Computed values

| formula | symmetry | theory | net spin moment [μB/atom] |
|---|---|---|---|
| CuZr2N3 | R-3m | DFT (r2SCAN) | 0.00 |